Computed values

1. pair of neutral Ar and Ni atoms in vacuum, lowest-energy state found, zero impact parameter, as a function of c.m. collision energy: scalar-relativistic CCSD(T) (remark: not checked against measurements; less sure, as one determinant describes the pair poorly) distance of closest approach at 3 eV 1.665 Å
2. an isolated pair of neutral Y and Cd atoms, lowest electronic state found, head-on collision, by centre-of-mass energy: scalar-relativistic LDA (remark: not checked against measurements) distance of closest approach at 1000 eV 0.686 Å, distance of closest approach at 3000 eV 0.4834 Å
3. pair of neutral Mo and Sn atoms in vacuum, lowest-energy state found, zero impact parameter, as a function of c.m. collision energy: scalar-relativistic MP2 (remark: not checked against measurements) distance of closest approach at 1 eV 2.100 Å, distance of closest approach at 3 eV 1.949 Å, distance of closest approach at 10 eV 1.752 Å, distance of closest approach at 100 eV 1.209 Å, distance of closest approach at 300 eV 0.945 Å, distance of closest approach at 1000 eV 0.702 Å
4. pair of neutral Co and Xe atoms in vacuum, lowest-energy state found, zero impact parameter, as a function of c.m. collision energy: scalar-relativistic Hartree-Fock (remark: not checked against measurements) distance of closest approach at 3 eV 2.285 Å, distance of closest approach at 10 eV 1.781 Å, distance of closest approach at 30 eV 1.438 Å, distance of closest approach at 100 eV 1.120 Å, distance of closest approach at 300 eV 0.876 Å, distance of closest approach at 1000 eV 0.628 Å
5. pair of neutral Rh and I atoms in vacuum, lowest-energy state found, zero impact parameter, as a function of c.m. collision energy: scalar-relativistic MP2 (remark: not checked against measurements) distance of closest approach at 1 eV 1.907 Å, distance of closest approach at 3 eV 1.829 Å, distance of closest approach at 10 eV 1.672 Å, distance of closest approach at 30 eV 1.474 Å, distance of closest approach at 100 eV 1.221 Å
6. an isolated pair of neutral In and Pt atoms, lowest electronic state found, head-on collision, by centre-of-mass energy: scalar-relativistic r2SCAN (remark: not checked against measurements; lacks spin-orbit coupling, which matters here) distance of closest approach at 1 eV 1.917 Å, distance of closest approach at 3 eV 1.852 Å, distance of closest approach at 10 eV 1.708 Å, distance of closest approach at 30 eV 1.513 Å, distance of closest approach at 100 eV 1.253 Å, distance of closest approach at 300 eV 1.002 Å
7. pair of neutral Y and Hf atoms in vacuum, lowest-energy state found, zero impact parameter, as a function of c.m. collision energy: scalar-relativistic MP2 (remark: not checked against measurements) distance of closest approach at 300 eV 0.932 Å, distance of closest approach at 1000 eV 0.692 Å, distance of closest approach at 3000 eV 0.512 Å
8. an isolated pair of neutral Mo and Pt atoms, lowest electronic state found, head-on collision, by centre-of-mass energy: scalar-relativistic Hartree-Fock (remark: not checked against measurements; lacks spin-orbit coupling, which matters here) distance of closest approach at 3 eV 1.997 Å, distance of closest approach at 10 eV 1.710 Å, distance of closest approach at 30 eV 1.453 Å, distance of closest approach at 100 eV 1.190 Å
9. pair of neutral V and Cr atoms in vacuum, lowest-energy state found, zero impact parameter, as a function of c.m. collision energy: scalar-relativistic CCSD(T) (remark: not checked against measurements) distance of closest approach at 30 eV 1.077 Å, distance of closest approach at 100 eV 0.873 Å, distance of closest approach at 300 eV 0.688 Å, distance of closest approach at 1000 eV 0.505 Å, distance of closest approach at 3000 eV 0.3379 Å
10. pair of neutral Au and Hg atoms in vacuum, lowest-energy state found, zero impact parameter, as a function of c.m. collision energy: scalar-relativistic r2SCAN (remark: not checked against measurements) distance of closest approach at 1000 eV 0.798 Å, distance of closest approach at 3000 eV 0.600 Å
11. pair of neutral H and Zr atoms in vacuum, lowest-energy state found, zero impact parameter, as a function of c.m. collision energy: scalar-relativistic MP2 (remark: not checked against measurements) distance of closest approach at 1000 eV 0.1811 Å, distance of closest approach at 3000 eV 0.0960 Å
12. pair of neutral Sn and Hg atoms in vacuum, lowest-energy state found, zero impact parameter, as a function of c.m. collision energy: scalar-relativistic Hartree-Fock (remark: not checked against measurements) distance of closest approach at 1000 eV 0.770 Å, distance of closest approach at 3000 eV 0.565 Å